Simulation summary

a-SiO₂ with F coverage of 4.1 nm⁻², N atom (bonded to 2 C, and to Si of the surface) of intact adsorbed 1,2,4-triazole, coverage 0.69 per nm²; r2SCAN ΔSCF on r2SCAN+rVV10 geometries (remark: its lab check passed, but had no case like this; one small patch, and a learned potential made the glass; the surface is metastable, as it has a lower form); core-level N 1s binding energy (from the vacuum level of the adsorbate-free surface, calibrated to one measured line): 406.47 eV
beta-Ga2O3 (space group C2/m), In on Ga's site next to a vacancy of Ga, charge -2, spin 1/2, on the Ga site with 4 O at a mean 1.84 Å and the Ga site with 6 O at a mean 2.00 Å, about Cs symmetry, nucleus: Ga with 4 O at 1.83 to 1.87 Å, 4.29 Å from the atom with the most spin; r2SCAN on HSE06 geometries; quadrupole coupling eQVzz/h of ⁶⁹Ga: 13.9 MHz; net spin on the atom (in its Voronoi cell): 0.000 electrons
amorphous In-Ga-Zn-O (In:Ga:Zn = 1:1:2), In atom (bonded to 5 O; 2.70 Å from the defect) at interstitial H (charge +1; as a hydroxyl; nearest metals Zn at 2.5 Å, Zn at 2.5 Å, In at 2.7 Å, In at 2.7 Å and In at 2.7 Å); r2SCAN (remark: not checked against measurements; a learned potential made the glass; includes a lasting rearrangement of the glass; without the cell's charged background, about 0.2 eV higher per unit of positive charge; with the core hole its sign may differ); initial-state In 1s binding-energy shift (relative to its element's mean in the defect-free film): -0.24 eV; initial-state In 1s binding-energy shift (relative to the same atom without the defect): 0.29 eV
amorphous In-Ga-Zn oxide (In:Ga:Zn = 1:3:2), In atom (bonded to 5 O; 2.65 Å from the defect) at interstitial H (charge -1; as a hydroxyl; nearest metals Zn at 2.4 Å, Ga at 2.4 Å, In at 2.7 Å, Zn at 2.8 Å and Zn at 2.8 Å); r2SCAN (remark: not checked against measurements; a learned potential made the glass; metals trap two of the electrons, and in HSE06 such forms are almost never as stable as charge +1; without the cell's charged background, about 0.2 eV higher per unit of positive charge; with the core hole its sign may differ); initial-state In 1s binding-energy shift (relative to its element's mean in the defect-free film): 0.14 eV; initial-state In 1s binding-energy shift (relative to the same atom without the defect): 0.09 eV